crystal, space group, system, functional, remark, result
Mg3Y3IrAgCu, "P3, No. 143", -, DFT-r2SCAN, -, density of states within about 0.4 eV of the Fermi level 0.725 states/eV per atom
Th3P4-type Np3As4, "I-43d, No. 220", "Si replacing As, 1 in 16", MS-PBEl, -, density of states within about 0.4 eV of the Fermi level 1.321 states/eV per atom; spin polarisation near the Fermi level 75.72 %; net spin moment of the cell 36.25 μB; largest spin moment on one atom 3.157 μB
Ba-Sr-Mg compound Ba3SrMg4, "P4/mmm, No. 123", "neutral Mg vacancy defect (14-fold site), 32-atom cell", WC, -, density of states within about 0.4 eV of the Fermi level 0.907 states/eV per atom
Sr-Mg-Sn-Bi compound Sr2Mg4Sn3Bi, "P-4m2, No. 115", "neutral Mg on the Sn site (5-fold site), 30-atom cell", HSEsol, -, density of states within about 0.4 eV of the Fermi level 0.247 states/eV per atom
VTa4NbC6, P-3m1, -, DFT-r2SCAN, -, density of states within about 0.4 eV of the Fermi level 0.352 states/eV per atom
cubic BaFeO3, -, "Se replacing O, 8.33% Se", PBEsol+SOC, -, "density of states within about 0.4 eV of the Fermi level 0.326 states/eV per atom; net spin moment of the cell 15.81 μB; largest spin moment on one atom 3.147 μB; largest orbital moment on one atom, in size 0.044 μB"
Fe3IrSi4 (iron iridium silicide), "R3, No. 146", -, optB88-vdW, -, density of states within about 0.4 eV of the Fermi level 0.704 states/eV per atom; spin polarisation near the Fermi level 5.63 %; largest spin moment on one atom 0.475 μB
In4NP2As, "Pmm2, No. 25", "Sb replacing N, 1 in 4", DFT-r2SCAN, -, density of states within about 0.4 eV of the Fermi level 0.071 states/eV per atom
Y3Sc3RhPbSi, "P-6, No. 174", -, DFT (LDA), "doubtful: the average over energy may be far from the value at the Fermi level itself, and can even change the other way", density of states within about 0.4 eV of the Fermi level 1.153 states/eV per atom
Sn2AsTe, "R-3m, No. 166", -, DFT-PBEsol, -, density of states within about 0.4 eV of the Fermi level 0.456 states/eV per atom
Ru-Pt-Ni-Al compound RuPtNi2Al2, "P4mm, No. 99", -, DFT (LDA), -, density of states within about 0.4 eV of the Fermi level 0.869 states/eV per atom
Cr-Mn-Ga compound CrMn2Ga, "Fm-3m, No. 225", "neutral Mn on the Cr site, 32-atom cell", DFT-PBEsol, "doubtful: the run may have ended in a false, metastable or unconverged electronic or spin state", density of states within about 0.4 eV of the Fermi level 0.929 states/eV per atom; spin polarisation near the Fermi level -50.08 %; net spin moment of the cell 10.82 μB; largest spin moment on one atom 1.527 μB
Ba5TaN4F2, "Cm, No. 8", -, BEEF-vdW, -, density of states within about 0.4 eV of the Fermi level 0.208 states/eV per atom
Co4NiSi10, I4/mmm, -, DFT-HSE06, -, density of states within about 0.4 eV of the Fermi level 0.220 states/eV per atom
Sr3LaFe4O12 (strontium lanthanum iron oxide), "Im-3m, No. 229", "neutral Sr vacancy defect, 40-atom cell", r2SCAN+rVV10, -, density of states within about 0.4 eV of the Fermi level 0.165 states/eV per atom; largest spin moment on one atom 3.297 μB
Fe2Al3Si (iron aluminum silicide), "Fd-3m, No. 227", "Ga replacing Al, 1 in 12", DFT-PBEsol, -, density of states within about 0.4 eV of the Fermi level 0.599 states/eV per atom
Sr-Au-Zn-Sn compound SrAuZn2Sn, "I4mm, No. 107", "Ge replacing Sn, 11.1% Ge", r2SCAN+SOC, -, density of states within about 0.4 eV of the Fermi level 0.335 states/eV per atom
fluorite-type platinum dialuminide, -, "Sb replacing Pt, 1 in 16", TM, -, density of states within about 0.4 eV of the Fermi level 0.366 states/eV per atom
Ti2Ag, I4/mmm, "As substituting for Ti, 1 in 18", DFT-PBEsol, -, density of states within about 0.4 eV of the Fermi level 0.846 states/eV per atom
HfNbTi3C5 (hafnium niobium titanium carbide), "I4mm, No. 107", "Y replacing Hf, 1 in 5", DFT-HSE06, -, density of states within about 0.4 eV of the Fermi level 0.148 states/eV per atom
Pd-Zn-Bi compound Pd9ZnBi2, "P4/mmm, No. 123", "neutral Zn on the Pd site (site 4 of 4), 24-atom cell", HSE12, -, density of states within about 0.4 eV of the Fermi level 0.239 states/eV per atom
Nb5Se4 (niobium selenide), "I4/m, No. 87", "Gd replacing Nb (12-fold site), 1 in 15", DFT-HSE06, -, density of states within about 0.4 eV of the Fermi level 0.426 states/eV per atom; spin polarisation near the Fermi level 0.14 %; net spin moment of the cell 7.236 μB; largest spin moment on one atom 7.084 μB
Sr-Mg-Au-Al compound Sr2MgAu3Al4, "P-4m2, No. 115", -, DFT (LDA), -, density of states within about 0.4 eV of the Fermi level 0.505 states/eV per atom
Ti-Rh-Pd-Cu compound TiRhPdCu, "Pmmm, No. 47", "neutral Pd on the Ti site, 32-atom cell", DFT-HSE06, -, density of states within about 0.4 eV of the Fermi level 0.265 states/eV per atom